We ran ωB97X-D3(BJ) on gaseous W(CO)4(py)⁺ (doublet, cation of: tetracarbonyl(pyridine)tungsten) and found that its largest carbon–tungsten–nitrogen bond angle is 146 degrees.